Simulation summary

A surface Hf atom (bonded to 4 F and 4 O; 2.2 Å below the adsorbate-free surface's top heavy atom) beside intact adsorbed EtSH on fluorinated monoclinic HfO2(-111), with 18.3 F per nm² (coverage 0.76 per nm²) was studied in r²SCAN+rVV10 (remark: the surface is metastable, as it has a lower form; a bond of the surface opens), where its shortest Hf–F bond length equals 1.90 Å, its maximum Hf–F bond length equals 2.23 Å, its shortest Hf–O bond length equals 2.10 Å and its maximum Hf–O bond length equals 2.39 Å.